Formula & Symmetry & Case & Method & Strain normal to the (10-10) plane [%] \\
\hline
rhombohedral Cs4HfZrI12 & R-3m & +2% biaxial strain in the (10-10) plane & PBEsol & -1.261 \\